Calculated properties

## SnCu₂S₂Se in Imm2
PET-OMAD-S (machine-learned potential) results
remark: without LO-TO splitting
top zone-centre optical mode: 330 cm⁻¹

## Sc₄Ba₃O₉ in R3̄, +1.5% isotropic strain within the (112̄0) plane
rigid-ion Morse (force field) results
volume per atom: 14.9 Å3/atom